Calculated properties

Task: estimate the HSE06 ΔSCF on r2SCAN+rVV10 geometries result for a surface F atom (bonded to Al, and to In of the adsorbate; 0.1 Å below the adsorbate-free surface's top heavy atom; one of 2 alike) beside reacted InMe3 (split into C2H6In (on F) and CH3 (on Al)) on am-Al₂O₃ with a surface F concentration of 7.2 at./nm² (coverage 0.90 × 10¹⁴ cm⁻²) (remark: its lab check passed, but had no case like this; one small patch, and a learned potential made the glass; the surface is metastable, as it has a lower form; other products may be lower).
Answer: F 1s core-electron binding energy (CEBE) from the adsorbate-free substrate's vacuum level on a scale anchored to one measured line 692.55 eV